Formula	Case	Theory	Remark	Result
RuCpEt(CO)2 adsorbed on Si(100)-(2×1), with one Cl on each dimer atom	coverage 0.85 per nm², intact	r2SCAN+rVV10	not checked against measurements	adsorption energy E<sub>ads</sub> (negative = exothermic) -0.50 eV
N2O adsorbed on Ru(0001) precovered with 7.9 CO per nm²	1.02 nm² cell	optB88-vdW//rev-vdW-DF2	the same calculation in rev-vdW-DF2 missed its lab check on clean surfaces	E<sub>ads</sub> (negative if bound) -0.78 eV
Cl adatom on clean amorphous Al<sub>2</sub>O<sub>3</sub>	adsorbate density 0.90 nm^-2	ωB97M-V//r2SCAN+rVV10	not checked against measurements; one small patch, and a learned potential made the glass	adsorption energy E<sub>ads</sub> (negative = exothermic) -1.34 eV; binding energy relative to ½ Cl<sub>2</sub> (negative = more stable than ½ Cl<sub>2</sub>) -0.09 eV
Co(iPr-dad)2 adsorbed on Si-terminated CoSi2(111)	iPr-dad: 1,4-diisopropyl-1,4-diazabutadiene	r2SCAN+rVV10//rev-vdW-DF2	the same calculation in rev-vdW-DF2 missed its lab check	E<sub>ads</sub> (negative if bound) -1.44 eV; formation energy referenced to solid Co and gas-phase CH<sub>4</sub>, NH<sub>3</sub> and H<sub>2</sub> 16.41 eV
dicobalt hexacarbonyl tert-butylacetylene adsorbed on amorphous Si3N4 with 4.3 NH2 and 4.3 NH per nm²	not dissociated, surface concentration 0.43E14 cm-2	ωB97M-V//r2SCAN+rVV10	not checked against measurements; one small patch, and a learned potential made the glass; the surface is metastable, as it has a lower form	adsorption energy E<sub>ads</sub> (negative = exothermic) -0.94 eV
acetylacetone (enol) adsorbed on Ge(100)-(2×1), with one Cl on each dimer atom	not dissociated, surface concentration 0.78E14 cm-2	rev-vdW-DF2//r2SCAN+rVV10	not checked against measurements	adsorption energy E<sub>ads</sub> (negative = exothermic) -0.36 eV
C2H2 adsorbed on a free monolayer of MoS2	coverage 0.72 per nm², intact	HSE06-D3//r2SCAN+rVV10	not checked against measurements	adsorption energy E<sub>ads</sub> (negative = exothermic) -0.23 eV
AlBr adsorbed on the Mo (321) facet	-	rev-vdW-DF2	this method missed its lab check; some starts fell apart, so it may be short-lived	E<sub>ads</sub> (negative if bound) -3.80 eV; E<sub>form</sub> (ref. Al(s), HBr(g), H<sub>2</sub>(g)) -3.42 eV
Al(NMe2)3 adsorbed on bare anatase TiO2(101)	not dissociated, surface concentration 0.86E14 cm-2	HSE06-D3//r2SCAN+rVV10	not checked against measurements; the gap nearly closes, so it's sensitive to the cell and method; counts from the monomer, though the vapour can be largely dimers; at best metastable, as a reacted form is lower in r2SCAN+rVV10	adsorption energy E<sub>ads</sub> (negative = exothermic) -3.34 eV
H<sub>2</sub>O adsorbate on the clean (100) surface of copper	not dissociated, surface concentration 0.99E14 cm-2	RPA@PBEsol//r2SCAN+rVV10	this method missed its lab check	adsorption energy E<sub>ads</sub> (negative = exothermic) -0.24 eV
CH<sub>4</sub> on pristine rutile-type SnO<sub>2</sub>(110)	not dissociated, surface concentration 0.78E14 cm-2	HSE06-D3//r2SCAN+rVV10	depends on the slab's thickness	adsorption energy E<sub>ads</sub> (negative = exothermic) -0.41 eV
SiMe3(NEt2) adsorbed on hydroxylated monoclinic HfO2(-111), with 2.3 terminal OH and 2.3 bridging OH per nm²	not dissociated, surface concentration 0.76E14 cm-2	HSE06-D3//r2SCAN+rVV10	not checked against measurements	adsorption energy E<sub>ads</sub> (negative = exothermic) -1.20 eV
Al(C2H5)3 adsorbed on Al-terminated θ-CuAl2(001) precovered with 15.7 Al per nm²	1.46 nm² of surface per periodic cell	optB88-vdW//rev-vdW-DF2	the same calculation in rev-vdW-DF2 missed its lab check on clean surfaces	E<sub>ads</sub> (negative if bound) -1.25 eV; E<sub>ads</sub> − E<sub>ads</sub>(clean surface), positive if weaker 0.05 eV
Ti(N(CH3)2)2Cl2 adsorbed on Si-terminated C54-TiSi2(111)	-	optB88-vdW//rev-vdW-DF2	the same calculation in rev-vdW-DF2 missed its lab check	E<sub>ads</sub> (negative if bound) -1.83 eV; reaction energy of formation from solid titanium and the gases CH<sub>4</sub>, NH<sub>3</sub>, HCl and H<sub>2</sub> -2.09 eV
MeSO3H adsorbed on bare TiN(100)	not dissociated, surface concentration 0.86E14 cm-2	vdW-DF2	the same calculation in r2SCAN+rVV10 missed its lab check; at best metastable, as a reacted form is lower in r2SCAN+rVV10	adsorption energy E<sub>ads</sub> (negative = exothermic) -0.76 eV
Al(C<sub>2</sub>H<sub>5</sub>)<sub>2</sub>I on Al/Sc-terminated Al<sub>3</sub>Sc(111)	-	optB88-vdW//rev-vdW-DF2	the same calculation in rev-vdW-DF2 missed its lab check; an adsorbate has partly split; some starts fell apart, so it may be short-lived	E<sub>ads</sub> (negative if bound) -2.03 eV; formation energy referenced to solid Al and gas-phase CH<sub>4</sub>, HI and H<sub>2</sub> -0.41 eV
AlCpI2 adsorbed on Al/Co-terminated CoAl(110)	-	optB88-vdW//rev-vdW-DF2	the same calculation in rev-vdW-DF2 missed its lab check; a bond is so stretched that an adsorbate may be little more than its pieces; close to its periodic image, so may depend on the cell's size	E<sub>ads</sub> (negative if bound) -3.92 eV; formation energy referenced to solid Al and gas-phase CH<sub>4</sub>, HI and H<sub>2</sub> -0.24 eV
SiMe3(NMe2) adsorbed on a free monolayer of h-BN	coverage 0.74 per nm², intact	HSE06-D3//r2SCAN+rVV10	not checked against measurements	adsorption energy E<sub>ads</sub> (negative = exothermic) -0.55 eV
GaCl<sub>3</sub>/amorphous InGaZnO<sub>4</sub> adsorption system with a bare substrate	not dissociated, surface concentration 0.86E14 cm-2	rev-vdW-DF2//r2SCAN+rVV10	not checked against measurements; partly dissociated, with a bond stretched by over 18%; one small patch, and a learned potential made the glass; counts from the monomer, though the vapour can be largely dimers	adsorption energy E<sub>ads</sub> (negative = exothermic) -2.64 eV
O<sub>2</sub> adsorbed on Ir(111) with a precoverage of 2.9 CH<sub>2</sub>CHCH<sub>2</sub> nm⁻²	1.03 nm² of surface per periodic cell	r2SCAN+rVV10//rev-vdW-DF2	the same calculation in rev-vdW-DF2 missed its lab check on clean surfaces	E<sub>ads</sub> (negative if bound) -1.82 eV; E<sub>ads</sub> − E<sub>ads</sub>(clean surface), positive if weaker -0.27 eV
HBr adsorbed at the bare (110) facet of InP	not dissociated, surface concentration 0.68E14 cm-2	HSE06-D3//r2SCAN+rVV10	the same calculation in r2SCAN+rVV10 missed its lab check; at best metastable, as a reacted form is lower in r2SCAN+rVV10	adsorption energy E<sub>ads</sub> (negative = exothermic) -0.49 eV
NbBr<sub>4</sub>* on Si-terminated NbSi<sub>2</sub>(10-12)	-	rev-vdW-DF2	this method missed its lab check	E<sub>ads</sub> (negative if bound) -3.36 eV; E<sub>form</sub> (ref. Nb(s), HBr(g), H<sub>2</sub>(g)) -5.94 eV
H<sub>2</sub>O adsorbed at the bare (100) facet of MgO	not dissociated, surface concentration 0.71E14 cm-2	RPA+rSE@PBEsol//r2SCAN+rVV10	-	adsorption energy E<sub>ads</sub> (negative = exothermic) -0.59 eV
O3 adsorbed on bare Rh(111)	coverage 1.01 per nm², intact	rev-vdW-DF2	the same calculation in r2SCAN+rVV10 missed its lab check; at best metastable, as a reacted form is lower in r2SCAN+rVV10	adsorption energy E<sub>ads</sub> (negative = exothermic) -2.73 eV
atomic F adsorbed on α-cristobalite SiO2(101) with 4.9 single silanols per nm²	coverage 0.61 per nm²	ωB97M-V//r2SCAN+rVV10	the same calculation in r2SCAN+rVV10 missed its lab check; at best metastable, as a reacted form is lower in r2SCAN+rVV10; a bond of the surface opens	adsorption energy E<sub>ads</sub> (negative = exothermic) -0.89 eV; binding energy relative to ½ F<sub>2</sub> (negative = more stable than ½ F<sub>2</sub>) -0.07 eV
SiMe2(NMe2)2 adsorbed on a free monolayer of WSe2	not dissociated, surface concentration 0.66E14 cm-2	rev-vdW-DF2//r2SCAN+rVV10	not checked against measurements	adsorption energy E<sub>ads</sub> (negative = exothermic) -0.49 eV
Hf(NEtMe)4 adsorbed on hydroxylated bixbyite Y2O3(111), with 3.1 bridging OH per nm²	coverage 0.52 per nm², intact	RPBE-D3//r2SCAN+rVV10	not checked against measurements; at best metastable, as a reacted form is lower in r2SCAN+rVV10; a bond of the surface opens	adsorption energy E<sub>ads</sub> (negative = exothermic) -1.73 eV
SiMe4 adsorbed on bare NiSi(010), in the setting Pnma, whose b is the shortest axis	coverage 0.89 per nm², intact	rev-vdW-DF2	not checked against measurements; the thin slab distorts; the surface is metastable, as it has a lower form	adsorption energy E<sub>ads</sub> (negative = exothermic) -0.36 eV
SiBr<sub>4</sub>* on Si-terminated Mo<sub>5</sub>Si<sub>3</sub>(110)	-	optB88-vdW//rev-vdW-DF2	the same calculation in rev-vdW-DF2 missed its lab check	E<sub>ads</sub> (negative if bound) -0.63 eV; formation energy w.r.t. HBr(g) + SiH<sub>4</sub>(g) + H<sub>2</sub>(g) -3.72 eV
TaBr<sub>4</sub>* on Al-terminated Al<sub>3</sub>Ta(110)	-	r2SCAN+rVV10//rev-vdW-DF2	the same calculation in rev-vdW-DF2 missed its lab check	E<sub>ads</sub> (negative if bound) -3.39 eV; E<sub>form</sub> (ref. Ta(s), HBr(g), H<sub>2</sub>(g)) -6.03 eV
H<sub>2</sub> adsorbed on OH-terminated 4H-SiC(0001), with one OH on each top Si atom	not dissociated, surface concentration 1.02E14 cm-2	r2SCAN+rVV10	not checked against measurements; an idealized termination	adsorption energy E<sub>ads</sub> (negative = exothermic) -0.05 eV
CH3C(CH3)O adsorbed on Al-terminated γ-TiAl(110)	-	RPBE//rev-vdW-DF2	the same calculation in rev-vdW-DF2 missed its lab check	E<sub>ads</sub> (negative if bound) -0.31 eV; formation energy w.r.t. CH<sub>4</sub>(g) + H<sub>2</sub>O(g) + H<sub>2</sub>(g) 2.87 eV